[r²SCAN] Y2InSn2 in P4/mbm: average Bader charge of Y = 1.56 e, average Bader charge of In = -0.45 e, average Bader charge of Sn = -1.33 e
[r²SCAN+rVV10] AlAtS in Pca21: average Bader charge of Al = 2.27 e, average Bader charge of S = -1.61 e, average Bader charge of At = -0.66 e